Q: What does ωB97M-V/SMD//B3LYP-D4 with no outer waters give for [In(H₂O)₆]³⁺(aq) + C₃H₆NO₂⁻(aq) ⇌ [In(C₃H₇NO₂)(OH)(H₂O)₄]²⁺(aq) + H₂O (ligand, in any protonation state: L-alaninate) (remark: this method missed its lab check; the method's mean absolute error on like measurements is 9.3 log units)?
A: The lg K for complex formation at 25 °C is 18.1 and the standard Gibbs free energy of reaction at 25 °C is -103.3 kJ mol⁻¹.

Task: estimate the LC-ωPBE-D3(BJ)/SMD//B3LYP-D4 with no outer waters result for the formation of dissolved [Cu(C₈H₄O₄)(H₂O)₅] from [Cu(H₂O)₆]²⁺ and C₈H₄O₄²⁻ in water with release of H₂O (ligand, in any protonation state: phthalate) (remark: the same calculation in ωB97M-V/SMD missed its lab check; the method's mean absolute error on like measurements is 10.4 log units).
Answer: lg K for complex formation at 25 °C 13.6

Task: estimate the ωB97M-V/C-PCM//B3LYP-D4 with no outer waters result for the displacement of 4 H₂O from aqueous [In(H₂O)₆]³⁺ by one C₆H₁₈N₄ to form [In(C₆H₁₈N₄)(H₂O)₂]³⁺ (ligand, in any protonation state: triethylenetetramine) (remark: the same calculation in ωB97M-V/SMD missed its lab check).
Answer: lg K for complex formation at 25 °C 44.1

Q: What does PBE0-D3(BJ)/SMD//B3LYP-D4 with no outer waters give for the aqueous equilibrium [Ni(C2H4NO2)2(H2O)2] + C2H4NO2⁻ ⇌ [Ni(C2H4NO2)3]⁻ + 2 H2O (ligand, in any protonation state: glycinate) (remark: the same calculation in ωB97M-V/SMD missed its lab check; the method's mean absolute error on like measurements is 10.0 log units)?
A: The lg K for complex formation at 25 °C is 9.9.

Q: What does ωB97M-V/SMD//B3LYP-D4 with 12 explicit outer waters give for the aqueous complexation reaction [Cd(C₃H₄N₂)(H₂O)₅]2+ + C₃H₄N₂ = [Cd(C₃H₄N₂)₂(H₂O)₄]2+ + H₂O (ligand, in any protonation state: pyrazole) (remark: this method missed its lab check; the method's mean absolute error on like measurements is 2.5 log units)?
A: The lg K for complex formation at 25 °C is 2.8 and the standard Gibbs free energy of reaction at 25 °C is -16.2 kJ mol⁻¹.

Task: estimate the LC-ωPBE-D3(BJ)/SMD//B3LYP-D4 with no outer waters result for the reaction [Al(H₂O)₆]³⁺ + C₉H₆NO⁻ ⇌ [Al(C₉H₆NO)(H₂O)₄]²⁺ + 2 H₂O in aqueous solution (ligand, in any protonation state: 8-hydroxyquinolinate) (remark: the same calculation in ωB97M-V/SMD missed its lab check; the method's mean absolute error on like measurements is 10.4 log units).
Answer: lg K for complex formation at 25 °C 26.1

Task: estimate the r²SCAN-D4/SMD//B3LYP-D4 with 12 explicit outer waters result for the aqueous equilibrium [Cu(C3H4N2)2]⁺ + C3H4N2 ⇌ [Cu(C3H4N2)3]⁺ (ligand, in any protonation state: imidazole) (remark: the same calculation in ωB97M-V/SMD missed its lab check; the method's mean absolute error on like measurements is 2.9 log units).
Answer: lg K for complex formation at 25 °C 1.8

Task: estimate the ωB97M-V/SMD//B3LYP-D4 with no outer waters result for the binding of the C₅H₇O₂⁻ anion to [Ru(C₅H₇O₂)(H₂O)₄]²⁺ yielding [Ru(C₅H₇O₂)₂(H₂O)₂]⁺ + 2 H₂O in water (ligand, in any protonation state: acetylacetonate) (remark: this method missed its lab check; the method's mean absolute error on like measurements is 9.3 log units).
Answer: lg K for complex formation at 25 °C 23.7 and standard Gibbs free energy of reaction at 25 °C -135.5 kJ mol⁻¹